Calculated properties

When a free-standing (111) film of 3 cation layers cut from cubic (Fm-3m) ZrO2 (bare, held to its symmetry) is calculated with r2SCAN+rVV10 (remark: not checked against measurements; keeps its phase only while its symmetry is held), the average surface M–O_3c bond length is 2.22 Å, the average Bader charge on surface O atoms bonded to 3 cations is -1.35 e, the average surface M–O_4c bond length is 2.19 Å and the average Bader charge on surface O atoms bonded to 4 cations is -1.36 e. We ran r2SCAN+rVV10 on a free-standing (-111) slab of monoclinic (P21/c) Hf0.5Zr0.5O2 with 5 cation layers (interleaved Hf and Zr planes, top and bottom surfaces each with 2 H2O adsorbed per 44 Å² cell) (remark: not checked against measurements; sensitive to the arrangement of H) and found that its avg. O bond length (O CN = 3, lower-E_vac side) is 2.13 Å, its average QTAIM atomic charge of O coordinated to 3 cations at the surface with the lower vacuum level is -1.32 e, its avg. O bond length (O CN = 4, lower-E_vac side) is 2.18 Å, its average QTAIM atomic charge of O coordinated to 4 cations at the surface with the lower vacuum level is -1.36 e, its mean bond length of OH with 1 nearest-neighbour cation at the face of lower vacuum energy is 2.10 Å and its mean QTAIM charge of OH bonded to 1 cation at the surface with the lower vacuum energy level is -0.70 e. We ran r2SCAN+rVV10 on a free-standing (100) film of 6 cation layers cut from θ (C2/m) Al2O3 (indexed on a 11.8 × 2.9 × 5.6 Å cell, at -2% biaxial strain, bare) (remark: not checked against measurements) and found that its average surface M–O_3c bond length is 1.85 Å and its average Bader charge on surface O atoms bonded to 3 cations is -1.66 e. We ran r2SCAN+rVV10 on free-standing wz-AlN(0001) (bulk space group P6_3mc, thickness of 2 cation layers) (2×2 cell, with 3 × (OH⁻ added on the positive face and H⁺ added on the negative face) per 33 Å² cell, faces named by its polarization as cut) (remark: not checked against measurements; the film left that phase as it relaxed, and what it became depends on the search; the phase may yet survive in DFT) and found that its mean d(M–O_3c) at the P⁺ surface is 1.89 Å and its ⟨q_Bader⟩ of O_3c at the positive polar surface is -1.69 e.